DFT results

[PBEsol on r²SCAN+rVV10 geometries] rutile TiO2 with 1 Ga for Ti and 1 interstitial H in 8 formula units, lowest arrangement found, stress-free, space group P1, the ideal rutile cell's axes a ≤ b (remark: not checked against measurements): site-averaged aa component of the Ga Born effective charge tensor = 3.83 e, average Born effective charge of Ga along the b axis = 3.77 e, ⟨Z*_cc⟩ of Ga = 4.12 e, site-averaged aa component of the Ti Born effective charge tensor = 5.77 e, average Born effective charge of Ti along the b axis = 5.93 e, ⟨Z*_cc⟩ of Ti = 7.02 e
[PBEsol on r²SCAN+rVV10 geometries] perovskite CaTiO3 with 2 Ga for Ti and 1 O vacancy in 8 formula units, lowest arrangement found, stress-free, space group Pm, pseudocubic axes a ≤ b ≤ c (remark: not checked against measurements): site-averaged aa component of the Ga Born effective charge tensor = 4.16 e, average Born effective charge of Ga along the b axis = 4.23 e, ⟨Z*_cc⟩ of Ga = 2.15 e, site-averaged aa component of the O Born effective charge tensor = -2.88 e, average Born effective charge of O along the b axis = -2.87 e, ⟨Z*_cc⟩ of O = -2.87 e
[PBEsol on r²SCAN+rVV10 geometries] rutile TiO2 with 4 Ga for Ti and 4 Sb for Ti in 8 formula units, lowest arrangement found, stress-free, space group P-421m, the ideal rutile cell's axes a ≤ b (remark: not checked against measurements): site-averaged aa component of the Ga Born effective charge tensor = 3.27 e, average Born effective charge of Ga along the b axis = 3.27 e, ⟨Z*_cc⟩ of Ga = 3.86 e, site-averaged aa component of the Sb Born effective charge tensor = 4.89 e, average Born effective charge of Sb along the b axis = 4.89 e, ⟨Z*_cc⟩ of Sb = 4.87 e
[PBEsol on r²SCAN+rVV10 geometries] perovskite SrTiO3 with 1 Ga for Ti and 1 interstitial H in 8 formula units, lowest arrangement found, stress-free, space group Pm, pseudocubic axes a ≤ b ≤ c (remark: not checked against measurements; its symmetry isn't settled): site-averaged aa component of the Ga Born effective charge tensor = 4.23 e, average Born effective charge of Ga along the b axis = 3.75 e, ⟨Z*_cc⟩ of Ga = 4.36 e, site-averaged aa component of the O Born effective charge tensor = -3.04 e, average Born effective charge of O along the b axis = -2.93 e, ⟨Z*_cc⟩ of O = -3.07 e